Simulation summary

crystal & symmetry & case & functional & remark & result \\
\hline
Ni2 O10 P2 U1 & P-1 & - & DFT-HSE06 & - & V/N 12.5 Å³ per atom \\
Fe6InSi & R-3m & - & SevenNet-l3i5 (machine-learned potential) & - & polycrystalline shear modulus in the Voigt-Reuss-Hill approximation 31.72 GPa; VRH-averaged elastic modulus E 89.26 GPa; elastic constant C11 264.0 GPa; elastic constant C12 124.8 GPa; elastic constant C13 102.5 GPa; elastic constant C33 255.4 GPa \\
Al1 Ga4 In1 N8 Y2 & Amm2 & - & DFT-PBEsol & - & me* 0.20 m_e \\
C1 In1 Lu3 & Pm-3m & +0.8% equibiaxial strain in (110) & DFT-PBEsol & - & V/N 21.3 Å³ per atom \\
Cs1 K1 Mg4 Na2 P4 & I4mm & - & N12 & - & V/N 24.5 Å³ per atom \\
Br4 Ge1 & C2/c & at a pressure of 8 GPa & EV93 & doubtful & hole effective mass (harmonic mean over directions) 0.715 m_e \\
Al1 Cu1 Te4 Zn2 & Ama2 & - & optB86b-vdW & doubtful: it includes the strain energy of another functional's geometry & energy relative to the I-42m ordering 12.11 meV atom⁻¹ \\
YCu2BiO2Se2 & Cm & - & SevenNet-0 (machine-learned potential) & - & incompressibility 76 GPa \\
Al2 Cr1 Os3 & Cmmm & - & DFT (LDA) & doubtful & V/N 12.9 Å³ per atom \\
In3 O2 Y6 & I4/mmm & +2.4% equibiaxial strain in (001) & HISS & - & V/N 25.3 Å³ per atom \\
Ag2 Ba2 Hf1 S1 Se4 & Cm & - & PET-OMAD-S (machine-learned potential) & - & lowest optical-branch frequency at the BZ center (negative for an imaginary mode) 20.47 cm-1 \\
orthorhombic AgCNS & - & +2% equibiaxial strain in (001) & DFT-r2SCAN & - & hole effective mass (harmonic mean over directions) 0.927 m_e; strain energy Es 1.368 meV atom⁻¹; mean in-plane normal stress in the tension-positive convention 0.641 GPa \\